| Crystal | Space group | Case | Theory | Remark | Result |
|---|---|---|---|---|---|
| wurtzite-derived Mg2PN3 | - | substitutional carbon impurity at the phosphorus site | r²SCAN, against HSE06's band edges | - | acceptor CTL w.r.t. VBM 1.48 eV; distance of the deepest charge transition level from the closer band edge 1.48 eV |
| BeCd3Se4 | P-43m, No. 215 | substitutional antimony impurity at the selenium site | r²SCAN+rVV10, against HSE06's band edges | - | acceptor CTL w.r.t. VBM 1.30 eV; distance of the deepest charge transition level from the closer band edge 0.83 eV |
| In4As3P | Pmm2, No. 25 | substitutional magnesium impurity at the indium site | a hydrogen-like model (on r²SCAN+rVV10's band mass) | a hydrogen-like estimate | acceptor CTL w.r.t. VBM 0.02 eV; distance of the deepest charge transition level from the closer band edge 0.02 eV |
| CdMg4Se5 | P3m1, No. 156 | substitutional silver impurity at the cadmium site | r²SCAN+rVV10, against HSE06's band edges | - | acceptor CTL w.r.t. VBM 1.01 eV; distance of the deepest charge transition level from the closer band edge 1.01 eV; photon energy ħω_max at the maximum of the defect emission band 1.29 eV; classical capture barrier 1.35 eV |